DFT results

Compound; System; Method; Remark; Transition-state interatomic distance of the C–H bond made in the reaction [Å]; Transition-state interatomic distance of the Si–C bond broken in the reaction [Å]; Transition-state interatomic distance of the Si–H bond broken in the reaction [Å]; Lower bound on the imaginary frequency of the transition state [1/cm]
stepped Si(001)-(2×1) with rebonded SB steps, H-terminated except at the reaction site; reaction CH3* + H* → CH4(g) (recombinative desorption) at the two atoms of the upper terrace's last dimer (Si-CH3 and Si-H), 4.73 nm² cell; r2SCAN+rVV10; a bare dimer is flat rather than buckled in some state; 1.37; 2.14; 2.01; 1193